First-principles data

At the r2SCAN+rVV10 level, Sr2NiP in R3m shows an absorption of a small sphere in water (400 to 700 nm) of 36 μm²/μm³ and an absorption of a small sphere in water (700 to 1350 nm) of 12 μm²/μm³.
At the r2SCAN+rVV10 level, Sr6Sb2ON in Fm-3m shows an absorption of a small sphere in water (400 to 700 nm) of 4.6 μm²/μm³ and an absorption of a small sphere in water (700 to 1350 nm) of 14 μm²/μm³.
At the r2SCAN meta-GGA level, Mg5Pd4Pt in P4/mmm shows an absorption of a small sphere in water (400 to 700 nm) of 28 μm²/μm³ and an absorption of a small sphere in water (700 to 1350 nm) of 3.4 μm²/μm³.
According to r2SCAN meta-GGA, Ni3Co3Se8 in R-3m has an absorption of a small sphere in water (400 to 700 nm) of 18 μm²/μm³ and an absorption of a small sphere in water (700 to 1350 nm) of 5.8 μm²/μm³.
According to r2SCAN meta-GGA, WAl2 in Cmcm has an absorption of a small sphere in water (400 to 700 nm) of 8.0 μm²/μm³ and an absorption of a small sphere in water (700 to 1350 nm) of 3.5 μm²/μm³.
According to r2SCAN meta-GGA, La2Pd4AuSi3 in P-4m2 has an absorption of a small sphere in water (400 to 700 nm) of 24 μm²/μm³ and an absorption of a small sphere in water (700 to 1350 nm) of 6.5 μm²/μm³.
At the r2SCAN meta-GGA level, Pd9Al2Sb in P4/mmm shows an absorption of a small sphere in water (400 to 700 nm) of 12 μm²/μm³ and an absorption of a small sphere in water (700 to 1350 nm) of 3.4 μm²/μm³.
According to r2SCAN meta-GGA, ErCo3B2 in P6/mmm has an absorption of a small sphere in water (400 to 700 nm) of 16 μm²/μm³ and an absorption of a small sphere in water (700 to 1350 nm) of 4.7 μm²/μm³.
At the r2SCAN meta-GGA level, Ca2Ni3PtSb4 in P-4m2 shows an absorption of a small sphere in water (400 to 700 nm) of 23 μm²/μm³ and an absorption of a small sphere in water (700 to 1350 nm) of 7.2 μm²/μm³.
According to r2SCAN meta-GGA, La4Ni3Ga in Pmm2 has an absorption of a small sphere in water (400 to 700 nm) of 16 μm²/μm³ and an absorption of a small sphere in water (700 to 1350 nm) of 5.1 μm²/μm³.
At the r2SCAN meta-GGA level, HfCu6Si2 in P4/mmm shows an absorption of a small sphere in water (400 to 700 nm) of 18 μm²/μm³ and an absorption of a small sphere in water (700 to 1350 nm) of 4.5 μm²/μm³.
At the r2SCAN meta-GGA level, LaIr2Ge in I4_1/amd shows an absorption of a small sphere in water (400 to 700 nm) of 13 μm²/μm³ and an absorption of a small sphere in water (700 to 1350 nm) of 4.1 μm²/μm³.
According to r2SCAN meta-GGA, IrCuGaAl in Cmme has an absorption of a small sphere in water (400 to 700 nm) of 8.7 μm²/μm³ and an absorption of a small sphere in water (700 to 1350 nm) of 1.6 μm²/μm³.
At the r2SCAN meta-GGA level, PaFe2B6 in Immm shows an absorption of a small sphere in water (400 to 700 nm) of 15 μm²/μm³ and an absorption of a small sphere in water (700 to 1350 nm) of 4.2 μm²/μm³.
At the r2SCAN meta-GGA level, La2RhPt3As4 in P-4m2 shows an absorption of a small sphere in water (400 to 700 nm) of 16 μm²/μm³ and an absorption of a small sphere in water (700 to 1350 nm) of 7.1 μm²/μm³.
At the r2SCAN meta-GGA level, Ti4AgSi4 in C2/m shows an absorption of a small sphere in water (400 to 700 nm) of 15 μm²/μm³ and an absorption of a small sphere in water (700 to 1350 nm) of 5.3 μm²/μm³.
At the r2SCAN meta-GGA level, Sc2N in P6_3mc shows an absorption of a small sphere in water (400 to 700 nm) of 24 μm²/μm³ and an absorption of a small sphere in water (700 to 1350 nm) of 9.0 μm²/μm³.
According to r2SCAN meta-GGA, Zr8C3N4 in C2/m has an absorption of a small sphere in water (400 to 700 nm) of 23 μm²/μm³ and an absorption of a small sphere in water (700 to 1350 nm) of 6.5 μm²/μm³.
At the r2SCAN meta-GGA level, Ta3VGe2C2 in P3m1 shows an absorption of a small sphere in water (400 to 700 nm) of 13 μm²/μm³ and an absorption of a small sphere in water (700 to 1350 nm) of 4.6 μm²/μm³.
At the r2SCAN meta-GGA level, Ti2NiCu in P4/mmm shows an absorption of a small sphere in water (400 to 700 nm) of 15 μm²/μm³ and an absorption of a small sphere in water (700 to 1350 nm) of 7.6 μm²/μm³.
At the r2SCAN meta-GGA level, Na2HgIn3 in Pmm2 shows an absorption of a small sphere in water (400 to 700 nm) of 21 μm²/μm³ and an absorption of a small sphere in water (700 to 1350 nm) of 2.0 μm²/μm³.
According to r2SCAN meta-GGA, CaLaRh4In2 in P-6m2 has an absorption of a small sphere in water (400 to 700 nm) of 17 μm²/μm³ and an absorption of a small sphere in water (700 to 1350 nm) of 5.2 μm²/μm³.
According to r2SCAN meta-GGA, La2MgRu2 in C2/c has an absorption of a small sphere in water (400 to 700 nm) of 12 μm²/μm³ and an absorption of a small sphere in water (700 to 1350 nm) of 4.4 μm²/μm³.
At the r2SCAN meta-GGA level, Sc4HfRu5 in P4/mmm shows an absorption of a small sphere in water (400 to 700 nm) of 13 μm²/μm³ and an absorption of a small sphere in water (700 to 1350 nm) of 10 μm²/μm³.